Calculated properties

r²SCAN run on YZrNi2 (space group P21/m) finished: average Bader charge of Y = 1.52 e, average Bader charge of Zr = 1.35 e, average Bader charge of Ni = -1.43 e